DFT results

CuTiBr6 (P-1) by r²SCAN+rVV10 (remark: the magnetic order is undecided) => largest site-resolved magnetic moment 0.49 μB, saturation magnetization 0.05 T, energy gain of the FM state over the most stable alternative spin configuration 0.0 meV per magnetic atom
WVKBr<sub>6</sub> (#149) by r²SCAN+rVV10 => largest site-resolved magnetic moment 2.51 μB, saturation magnetization 0.00 T, energy gain of the FM state over the most stable alternative spin configuration -8.3 meV per magnetic atom
TiCs<sub>2</sub>Cl<sub>4</sub> (#63) by r2SCAN => largest site-resolved magnetic moment 1.32 μB, saturation magnetization 0.00 T
Mn<sub>2</sub>Ca<sub>3</sub>O<sub>7</sub> (#36) by r²SCAN+U => largest site-resolved magnetic moment 2.52 μB, saturation magnetization 0.00 T, energy gain of the FM state over the most stable alternative spin configuration -25 meV per magnetic atom
PaU2B3N3 (Cmcm) by r2SCAN => largest site-resolved magnetic moment 1.56 μB, saturation magnetization 0.00 T, abs(P(E<sub>F</sub>)) 0.0 %, energy gain of the FM state over the most stable alternative spin configuration -35 meV per magnetic atom
O3-type NaCrS2 (R-3m) by r2SCAN => largest site-resolved magnetic moment 2.82 μB, saturation magnetization 0.49 T, energy gain of the FM state over the most stable alternative spin configuration 0.0 meV per magnetic atom [measured: ordered moment = 2.48 μB (for Cr, powder neutron diffraction)]
VNbF<sub>6</sub> (#1) by r²SCAN+U => largest site-resolved magnetic moment 2.17 μB, saturation magnetization 0.40 T, energy gain of the FM state over the most stable alternative spin configuration 1.9 meV per magnetic atom
rubidium manganese trichloride (RbMnCl<sub>3</sub>) (#74) by r²SCAN+U => largest site-resolved magnetic moment 4.48 μB, saturation magnetization 0.00 T, energy gain of the FM state over the most stable alternative spin configuration -26 meV per magnetic atom [measured: RbMnCl3 (phase not stated): ordered moment = 4.2 μB (for Mn, 4.2 K, from (102) magnetic line, neutron diffraction)]
HgHo<sub>3</sub> (#6) by r2SCAN (remark: 4f moments left out) => largest site-resolved magnetic moment 0.13 μB, saturation magnetization 0.03 T, abs(P(E<sub>F</sub>)) 7 %, energy gain of the FM state over the most stable alternative spin configuration 5 meV per magnetic atom
CuBiF<sub>6</sub> (#166) by r2SCAN => largest site-resolved magnetic moment 1.19 μB, saturation magnetization 0.00 T, energy gain of the FM state over the most stable alternative spin configuration -32 meV per magnetic atom
Chevrel phase Mo<sub>6</sub>EuS<sub>8</sub> by PBE => largest site-resolved magnetic moment 6.60 μB, saturation magnetization 0.27 T, abs(P(E<sub>F</sub>)) 33 %, energy gain of the FM state over the most stable alternative spin configuration 0.0 meV per magnetic atom
Fe<sub>4</sub>YPr (#216) by r2SCAN (remark: 4f moments left out) => largest site-resolved magnetic moment 2.63 μB, saturation magnetization 0.90 T, abs(P(E<sub>F</sub>)) 76 %, energy gain of the FM state over the most stable alternative spin configuration 71 meV per magnetic atom